Computed values

ZnHg₂SeTe₂ (P3m1), at 6 GPa; HSE06; theoretical energy band gap 0.29 eV